DFT results

With r2SCAN+rVV10, we obtain for a Fm-3m Xe(100)/Pbcm CaNb₂O₄(100) stack a work of separation of 0.218 J/m2, a shortest distance across the interface of 3.11 angstrom and an interfacial dipole shift of -1.13 eV. Calculations on a P4₂/mnm SnO₂(100)/R3m BaTiO₃(11-20) stack with r2SCAN+rVV10 yield a work of separation of 1.87 J/m2, a shortest distance across the interface of 1.94 angstrom and an interfacial dipole shift of 1.72 eV. With r2SCAN+rVV10, we obtain for I41/a SrWO4(001) on Fd-3m Ge(100) a work of separation of 0.644 J/m2, a shortest distance across the interface of 2.03 angstrom and an interfacial dipole shift of -1.53 eV. With r2SCAN+rVV10, we obtain for a R-3m Bi(0001)/P2/c LuTaO₄(010) stack (remark: this method failed a lab check: work of separation) a work of separation of 0.336 J/m2. Calculations on a C2/m Ta₂Te₃(20-1)/F-43m ZnS(100) stack with r2SCAN+rVV10 (remark: this method failed a lab check: work of separation) yield a work of separation of 0.296 J/m2. Calculations on a Pm-3m LaPb₃(110)/F-43m BAs(110) stack, fit 3 with r2SCAN+rVV10 (remark: this method failed a lab check: work of separation) yield a work of separation of 1.76 J/m2. With r2SCAN+rVV10, we obtain for a Fm-3m LiBr(100)/P4₁2₁2 MgAs₄(100) stack, fit 2 a work of separation of 0.220 J/m2, a shortest distance across the interface of 2.65 angstrom and an interfacial dipole shift of -0.168 eV. Calculations on Fm-3m NaCl(100) on Pa-3 FeS2(100) with r2SCAN+rVV10 yield a work of separation of 0.509 J/m2, a shortest distance across the interface of 2.85 angstrom and an interfacial dipole shift of -0.687 eV. With r2SCAN+rVV10, we obtain for a P6₃/mmc Hf(0001)/Pm-3m NbRh₃(111) stack a work of separation of 5.19 J/m2, a shortest distance across the interface of 2.55 angstrom and a contact potential difference of -0.402 eV. Calculations on Fm-3m Pd(111) on P63/mmc Pm(0001) with r2SCAN+rVV10 yield a work of separation of 4.34 J/m2, a shortest distance across the interface of 2.54 angstrom and a contact potential difference of 1.98 eV. Calculations on Fm-3m Au(100) on Pm-3m TlBr(110), fit 3 with r2SCAN+rVV10 (remark: this method failed a lab check: work of separation) yield a work of separation of 0.801 J/m2. Calculations on a Cmcm SrSn(010)/C2/m HgCdO₂(11-1) stack with r2SCAN+rVV10 (remark: this method failed a lab check: work of separation) yield a work of separation of 1.19 J/m2. With r2SCAN+rVV10, we obtain for a Cmcm FeAl₆(001)/Pna2₁ ZnSiN₂(100) stack (remark: this method failed a lab check: work of separation) a work of separation of 2.20 J/m2. With r2SCAN+rVV10, we obtain for a P4/nmm PbClF(001)/Fd-3m Ge(100) stack, fit 3 a work of separation of 0.412 J/m2, a shortest distance across the interface of 2.54 angstrom and an interfacial dipole shift of 0.264 eV. Calculations on an Im-3m Ta(110)/Pbcn CaB₂O₄(101) stack with r2SCAN+rVV10 (remark: this method failed a lab check: work of separation) yield a work of separation of 1.22 J/m2. With r2SCAN+rVV10, we obtain for a Pnma Co₂Si(001)/R-3m B(01-12) stack, fit 2 (remark: this method failed a lab check: work of separation) a work of separation of 3.93 J/m2. With r2SCAN+rVV10, we obtain for a Fm-3m TaN(100)/Pnma CaTiO₃(001) stack (remark: this method failed a lab check: work of separation) a work of separation of 1.87 J/m2. With r2SCAN+rVV10, we obtain for a R-3c InF₃(01-12)/R-3c AlF₃(10-11) stack a work of separation of 1.14 J/m2, a shortest distance across the interface of 1.73 angstrom and an interfacial dipole shift of -2.53 eV. With r2SCAN+rVV10, we obtain for a Fm-3m TiN(100)/P4₂/mnm ZnF₂(100) stack (remark: this method failed a lab check: work of separation) a work of separation of 1.38 J/m2. With r2SCAN+rVV10, we obtain for a P2₁/m ZrTe₃(001)/P-3m1 MgBr₂(0001) stack (remark: this method failed a lab check: work of separation) a work of separation of 0.212 J/m2. With r2SCAN+rVV10, we obtain for a Fm-3m NbN(100)/R-3m Sb(0001) stack a work of separation of 0.768 J/m2, a shortest distance across the interface of 2.93 angstrom and a contact potential difference of -1.19 eV. Calculations on Fm-3m YP(100) on Fm-3m AgCl(100) with r2SCAN+rVV10 (remark: this method failed a lab check: work of separation) yield a work of separation of 1.45 J/m2. With r2SCAN+rVV10, we obtain for a Pm-3m TlBr(110)/Fd-3m Si(110) stack a work of separation of 0.856 J/m2, a shortest distance across the interface of 2.41 angstrom and an interfacial dipole shift of -1.09 eV. With r2SCAN+rVV10, we obtain for a P-3m1 CaI₂(0001)/P-3m1 CaMg₂Sb₂(0001) stack a work of separation of 0.245 J/m2, a shortest distance across the interface of 3.20 angstrom and an interfacial dipole shift of -0.897 eV. Calculations on Pnma Cs2S(001) on Pnma CaSnO3(010) with r2SCAN+rVV10 yield a work of separation of 0.796 J/m2, a shortest distance across the interface of 2.56 angstrom and an interfacial dipole shift of -2.12 eV. Calculations on a Fm-3m RbCl(100)/Fm-3m MgO(100) stack with r2SCAN+rVV10 yield a work of separation of 0.275 J/m2, a shortest distance across the interface of 3.09 angstrom and an interfacial dipole shift of -0.180 eV. Calculations on an I4₁/amd MoB(001)/Fm-3m MgO(100) stack with r2SCAN+rVV10 (remark: this method failed a lab check: work of separation) yield a work of separation of 0.678 J/m2. With r2SCAN+rVV10, we obtain for a W(110)/TiN(110) stack a work of separation of 3.93 J/m2, a work of adhesion W_ad (at most 2γ_metal) of 3.93 J/m2, an angle of contact of 89.7 degrees and a separation between the metal and substrate slabs of 1.79 angstrom. With r2SCAN+rVV10, we obtain for Fm-3m Co2FeAl(110) on Pn-3m SiC2N4(110) (remark: this method failed a lab check: work of separation) a work of separation of 0.380 J/m2. With r2SCAN+rVV10, we obtain for an Im-3m Na(100)/P4₂/mnm MgSb₂O₆(100) stack (remark: this method failed a lab check: work of separation) a work of separation of 2.08 J/m2. Calculations on R-3m CuAlO2(01-12) on F-43m CdS(110) with r2SCAN+rVV10 yield a work of separation of 0.837 J/m2, a shortest distance across the interface of 2.50 angstrom and an interfacial dipole shift of -0.333 eV. With r2SCAN+rVV10, we obtain for a Fm-3m KCl(100)/F-43m BeS(110) stack, fit 2 a work of separation of 0.237 J/m2, a shortest distance across the interface of 2.06 angstrom and an interfacial dipole shift of -1.19 eV.